Computed values

compound, space group, case, functional, remark, result
hexagonal La2O3, P-3m1, "vanadium (V, which isn't a vacancy) on La's site, charge +1, spin 1/2, about Cs symmetry, nucleus: La with 7 O at 2.32 to 2.73 Å, 3.39 Å from the atom with the most spin", HSE06, -, spin-up minus spin-down electron count in the atom's Voronoi cell 0.003 electrons; PAW-sphere s spin population of the atom 0.001 electrons; integrated p spin density inside the atomic PAW sphere 0.001 electrons; Nd↑ − Nd↓ in the atom's PAW sphere 0.001 electrons; Nf↑ − Nf↓ in the atom's PAW sphere 0.001 electrons
the reaction MoH2Cp2* → MoH2(Cp)* + (Cp)* on Mo(110) precovered with 10.3 CO per nm², -, 1.75 nm² cell, rev-vdW-DF2, the saddle has no imaginary mode on a rigid slab, "Mo–C distance in the transition state, breaking bond 2.51 Å; net adsorbate charge at the transition state from Bader analysis -0.49 e; change in forward activation energy on including zero-point energy 0.00 eV"
MoF6 on an initially clean (110) surface of GaAs, -, "intact molecule, surface coverage 0.74 nm^-2", ωB97M-V//r2SCAN+rVV10, the same calculation in r2SCAN+rVV10 missed its lab check, "energy of adsorption, negative when adsorption is favorable -0.77 eV"
OH-terminated m-ZrO2(-111) (4.5 bridging OH nm⁻²), -, "C atom (bonded to 2 F and C) of intact adsorbed hexafluorobutadiene, surface coverage 0.75 nm⁻²", HSE06 ΔSCF on r2SCAN+rVV10 geometries, "its lab check passed, but had no case like this", "C 1s BE (vs. E_vac of the adsorbate-free surface, one-point calibration to experiment) 294.39 eV"
AlH(CH3)F···SiF3CH3 product complex formed by gas-phase ligand exchange between AlH(CH3)2 and SiF4, -, singlet state, ωB97X-D3(BJ), -, length of the Al–C bond that is cleaved in the reaction 3.94 Å; Mayer bond order for the aluminum–carbon bond that undergoes cleavage in the reaction 0.00; length of the Si–F bond that is cleaved in the reaction 2.94 Å; Mayer bond order for the silicon–fluorine bond that undergoes cleavage in the reaction 0.05; Al–F separation for the bond created by the reaction 1.69 Å; MBO(Al–F) for the bond formed during the reaction 0.93
amorphous In-Zn oxide (In:Zn = 2:1), -, hydroxyl's O at interstitial H (charge -1; with two electrons trapped on metals), LAK ΔSCF on r2SCAN geometries, a learned potential made the glass; most sites may ionize in a larger cell; some sites aren't minima in HSE06; most sites include a lasting rearrangement of the glass; most sites are probably less stable than at charge +1, 1-sigma scatter of the oxygen 1s core-electron binding energy shift (ΔCEBE) across 33 sites 0.36 eV
GaAl3P4, P-43m, "Sr on Al's site, an ordered alloy", HSE06, not checked against measurements, (+/0) charge transition level above the VBM 0.19 eV; (+/0) charge transition level below the CBM 2.11 eV; (0/−) charge transition level above the VBM 0.68 eV; (0/−) charge transition level below the CBM 1.63 eV
amorphous InGaO_x (In/Ga = 1/5), -, "Ga atom (bonded to 4 O; 3.30 Å from the defect) at an O vacancy (charge 0; the missing O was bonded to 1 In and 2 Ga; nearest metals Ga at 1.3 Å, Ga at 1.8 Å, In at 2.4 Å, Ga at 3.3 Å and Ga at 3.6 Å)", r2SCAN, such values missed their lab check; a learned potential made the glass, ⁷¹Ga quadrupole coupling C_Q (eQV_zz/h) -19.6 MHz; electric-field-gradient (EFG) asymmetry η 0.34
amorphous In-Ga-Zn oxide (In:Ga:Zn = 3:2:1), -, "In atom (bonded to 5 O and 1 H; to 6 O without the defect; 2.19 Å from the defect) at an O vacancy holding one H (charge -1; as H on metal; the missing O was bonded to 2 In and 1 Ga; nearest metals Ga at 1.9 Å, In at 2.3 Å, In at 2.3 Å, In at 3.3 Å and In at 3.5 Å)", LAK on r2SCAN geometries, "such values missed their lab check, which had only other elements; a learned potential made the glass; it may ionize in a larger cell; metals trap two of the electrons, and in HSE06 such forms are almost never as stable as charge +1", ¹¹⁵In NMR quadrupolar coupling parameter C_Q 169 MHz
As(C4H2O6)(OH)3²⁻ (aq), -, "octahedral, singlet, ligand bound by 2 alcohol O and 1 carboxyl O; ligand, in any protonation state: L-tartrate", B3LYP-D4/C-PCM with 12 explicit outer waters, -, mean As–O bond length (alcohol O of the ligand) 1.889 Å; average distance from arsenic to the coordinated carboxyl oxygen 2.030 Å; mean As–OH bond distance 1.796 Å; number of solute–outer water hydrogen bonds with the solute as donor 2; nHB accepted from outer-shell waters 10
reaction W((CH3)3CN)2(N(CH3)2)2(g) + 5/2 SiH3Cl(g) → WSi2(s) + 2 CH3C(CH2)CH3(g) + 2 CH3NCH2(g) + 1/2 SiCl2(g) + 2 H2(g) + 3/2 HCl(g) + 2 NH3(g), -, -, r2SCAN+rVV10//rev-vdW-DF2, "this method missed its lab check, putting depositions too far uphill", "reaction energy without zero-point or thermal corrections 3.45 eV; reaction free energy ΔG(T = 200 °C, pi = 1 bar for each gas) -1.25 eV; reaction free energy ΔG(T = 300 °C, pi = 1 bar for each gas) -2.17 eV; reaction free energy ΔG(T = 400 °C, pi = 1 bar for each gas) -3.08 eV"
amorphous Si3N4 with 4.3 × 10¹⁴ F/cm² and 4.3 × 10¹⁴ NH/cm², -, "etch step (*N)3SiF + FNO(g) → (*N)2SiF2 + *N(NO) (FNO breaking the Si-N back bond), fourfold-coordinated Si, initially 1.58 Å from F and 1.73/1.77/1.80 Å from its N neighbors, 1.77 Å bond dissociates, 1.16 nm² simulation cell", r2SCAN+rVV10, "one patch of a glass that a learned potential made; one site of one small amorphous model; the surface is metastable, as it has a lower form", "energy of the highest occupied state of the initial slab, referenced to vacuum -6.24 eV; E_LUMO − E_vac of the slab before reaction -2.20 eV"